RhIn6 [#123] (in the NiIn6 lattice) was studied in PBEsol, where its near-Fermi-level density of states (DOS, window half-width ≈ 0.2 eV) equals 0.496 states/eV per atom. LaAl2Si2 [#164] (+1% (0001) biaxial strain) was studied in PBEsol+D3, where its near-Fermi-level density of states (DOS, window half-width ≈ 0.2 eV) equals 0.380 states/eV per atom, its energy relative to the unstrained structure equals 1.630 meV atom⁻¹ and its mean in-plane normal stress in the tension-positive convention equals 1.231 GPa. LaNiAl4Ge2 [#166] (-1% (0001) biaxial strain) was studied in HSE06, where its near-Fermi-level density of states (DOS, window half-width ≈ 0.2 eV) equals 0.169 states/eV per atom, its energy relative to the unstrained structure equals 2.567 meV atom⁻¹ and its mean in-plane normal stress in the tension-positive convention equals -2.147 GPa. Ta3In [#123] was studied in SOGGA, where its near-Fermi-level density of states (DOS, window half-width ≈ 0.2 eV) equals 0.535 states/eV per atom, its mean Fermi speed equals 3.903 10⁵ m/s, its modulus of rigidity (Hill average) equals 84.31 GPa, its Young's modulus (Voigt–Reuss–Hill average) equals 218.0 GPa, its elastic stiffness c11 equals 262.5 GPa and its elastic stiffness c12 equals 157.3 GPa. SrTl [Pm-3m] (on the lattice of SrCd) was studied in PBEsol, where its near-Fermi-level density of states (DOS, window half-width ≈ 0.2 eV) equals 0.572 states/eV per atom and its mean Fermi speed equals 7.598 10⁵ m/s. Within rSCAN, Heusler ScCu2In [#225] is found to have a near-Fermi-level density of states (DOS, window half-width ≈ 0.2 eV) of 0.345 states/eV per atom and a mean Fermi speed of 6.377 10⁵ m/s. Au3BiTe4 [#12] (in the Ag3BiTe4 lattice) was studied in TM, where its near-Fermi-level density of states (DOS, window half-width ≈ 0.2 eV) equals 0.337 states/eV per atom. Within LDA, SrZn2Ge2 [P-3m1] (on the lattice of SrSn2Ge2) is found to have a near-Fermi-level density of states (DOS, window half-width ≈ 0.2 eV) of 0.616 states/eV per atom.